First-principles data

[rVV10] ordered Sn2Te0.5S2.5 (Cm): E_f = -0.45 eV per atom
[r2SCAN] KRhSSe (R3m): mass per unit volume = 4.856 g/cm³, average nearest-neighbor distance = 2.635 Å, cell length a = 3.748 Å, lattice parameter c = 21.33 Å, mean distance d_avg of the 7 nearest atoms from the K site = 3.232 Å
[LDA+SOC] AlGaSe5 (I-4): E_f = -0.47 eV per atom
[HSE06] ordered AlP0.5Sb0.5 (Pmc2_1): computed VBM–CBM gap = 1.46 eV